Computed values

| Formula | Space group | System | Functional | Remark | Result |
|---|---|---|---|---|---|
| SbTe2 | P-3m1 | partner: MgO(001), face: (0 0 1) | DFT-r2SCAN | relaxed again to a c axis 7% longer than its try's | work of adhesion to MgO(001) by r2SCAN 0.11 J/m²; energy of the interface with MgO(001) by r2SCAN 1.04 J/m² |
| Hf-Ag-Zn compound Hf4AgZn | #123 | partner: MgO(001), face: (1 0 0) | DFT-r2SCAN | - | work of adhesion to MgO(001) by r2SCAN 0.95 J/m² |
| Mn-Al compound MnAl3 | #194 | partner: MgO(001) | DFT-r2SCAN | - | work of adhesion to MgO(001) by r2SCAN 0.36 J/m²; wetting ratio with MgO(001) by r2SCAN 0.15; energy of the interface with MgO(001) by r2SCAN 1.93 J/m² |
| Y3Co | Pnma | - | DFT-r2SCAN | - | work of adhesion to MgO(001) by r2SCAN 0.66 J/m²; energy of the interface with MgO(001) by r2SCAN 1.44 J/m²; wetting ratio with MgO(001) by r2SCAN 0.33 |
| C15b ZrNi5 | - | - | DFT-r2SCAN | - | work of adhesion to MgO(001) by r2SCAN 0.89 J/m²; wetting ratio with MgO(001) by r2SCAN 0.18 |
| Ga4Bi3As | P-43m | - | DFT-r2SCAN | - | work of adhesion to MgO(001) by r2SCAN 0.11 J/m²; wetting ratio with MgO(001) by r2SCAN 0.13 |
| B2 RhGa | Pm-3m | - | DFT-r2SCAN | - | work of adhesion to MgO(001) by r2SCAN 0.74 J/m²; energy of the interface with MgO(001) by r2SCAN 1.90 J/m²; wetting ratio with MgO(001) by r2SCAN 0.24 |
| YRh2Si | P63/mmc | - | DFT-r2SCAN | - | work of adhesion to MgO(001) by r2SCAN 0.54 J/m²; wetting ratio with MgO(001) by r2SCAN 0.15 |